Computed values

When a defect pair of yttrium at the hafnium position and the lithium interstitial (Y_{Hf}–Li_{i}) in monoclinic HfO2 (P2_1/c, #14) (charge +1, spin 1/2, about C1 symmetry, nucleus: Hf with 7 O at 2.03 to 2.23 Å, 2.23 Å from the atom with the most spin) is calculated with r2SCAN on HSE06 geometries (remark: a lower, rearranged state exists; the isotropic part lacks core polarization), the isotropic ¹⁷⁷Hf hyperfine coupling a is -13.1 MHz and the axial ¹⁷⁷Hf hyperfine coupling b (A∥ = a + 2b) is -0.55 MHz.